r2SCAN+U run on SrO₂ (strontium oxide) (I4/mmm) finished: density = 4.76 g/cm³; vs observed: density 4.78 g/cm³ (tetragonal, 298 K)
r²SCAN run on WRu3 (P63/mmc) finished: density = 14.40 g/cm³, energy above competing phases = -3 meV/atom, cohesive energy = 6.77 eV/atom, states at Fermi level = 1.00 per eV per atom
r²SCAN run on O₇SrTe₂Zn₂ (R32) finished: density = 4.57 g/cm³, energy above competing phases = 102 meV/atom, cohesive energy = 4.04 eV/atom
r2SCAN+rVV10 run on NaZnBi intermetallic (F4̄3m) finished: density = 6.69 g/cm³, energy above competing phases = 31 meV/atom, cohesive energy = 2.03 eV/atom, states at Fermi level = 0.01 per eV per atom